Simulation summary

[WC] Ga3PAs2 [Imm2, #44]: hole effective mass (harmonic mean over directions) = 0.128 m0
[GGA-PBE] YTaO4 [Cmmm]: hole effective mass (harmonic mean over directions) = 2.372 m0
[optB88-vdW] Li5TaO5 [C2/m, #12], +1.6% uniaxial strain along [100], other dimensions held (remark: doubtful): hole effective mass (harmonic mean over directions) = 1.911 m0
[PW91] HfSnS4 [Pc]: hole effective mass (harmonic mean over directions) = 0.588 m0
[DFT-LDA] SnGe3SSe3 [Pm]: hole effective mass (harmonic mean over directions) = 0.305 m0
[GGA-PBEsol] titanium dioxide-B, -0.75% uniaxial strain along [010] (remark: doubtful): hole effective mass (harmonic mean over directions) = 3.903 m0 [lab value: unstrained TiO2 (anatase, I41/amd): hole mass 0.8 m_e (298 K)]
[WC] CsBr [Pm-3m], on the lattice of TlBr: hole effective mass (harmonic mean over directions) = 0.705 m0
[GGA-PBE] H4MgO2BrCl [Cm, #8], on the lattice of H4MnO2BrCl (remark: doubtful): hole effective mass (harmonic mean over directions) = 1.554 m0
[GGA-PBE] cubic perovskite calcium titanate, at 3 GPa (remark: doubtful): hole effective mass (harmonic mean over directions) = 1.137 m0
[GGA-PBEsol] Li3AgCl4 [R-3m, #166]: hole effective mass (harmonic mean over directions) = 1.832 m0
[r²SCAN] KTlCl2 [P-3m1, #164]: hole effective mass (harmonic mean over directions) = 1.312 m0, shear modulus (VRH average) = 7.90 GPa, E_VRH = 21.02 GPa, elastic tensor component C11 = 25.80 GPa, elastic tensor component C12 = 16.58 GPa
[rev-vdW-DF2] Mg4ZrSnO8 [P2/m], +1.5% biaxial strain in the (001) plane: hole effective mass (harmonic mean over directions) = 1.405 m0
[GGA-PBE] Ag2ZrWS6 [R3, #146]: hole effective mass (harmonic mean over directions) = 0.811 m0
[mBJ] NaLi6BiO6 [R-3m, #166] (remark: doubtful): hole effective mass (harmonic mean over directions) = 1.380 m0
[GGA-PBEsol] CuScSi2O6 [C2/c, #15]: hole effective mass (harmonic mean over directions) = 2.829 m0
[optB88-vdW] GeSi3O8 [C2, #5]: hole effective mass (harmonic mean over directions) = 2.165 m0
[GLLB-SC] Ga2PAs [Cm, #8], -1% biaxial strain in the (100) plane: hole effective mass (harmonic mean over directions) = 0.219 m0
[r²SCAN] H2Zn2SiO5 [Imm2, #44]: hole effective mass (harmonic mean over directions) = 2.491 m0
[r2SCAN+rVV10] GeBiSbTe4 [R-3m, #166], at 2 GPa: hole effective mass (harmonic mean over directions) = 0.042 m0
[GGA-PBEsol] Mg2Hg3S5 [Imm2, #44]: hole effective mass (harmonic mean over directions) = 0.274 m0
[rev-vdW-DF2] h-BN [P63/mmc], at 1.5 GPa (remark: doubtful): hole effective mass (harmonic mean over directions) = 0.914 m0
[GGA-PBE] HfZr3S8 [P-4m2]: hole effective mass (harmonic mean over directions) = 0.388 m0
[GGA-PBEsol] CdSc2O4 [R3m, #160] (remark: doubtful): hole effective mass (harmonic mean over directions) = 1.125 m0
[r²SCAN] HSnPO3, atomically thin sheet: hole effective mass (harmonic mean over directions) = 1.778 m0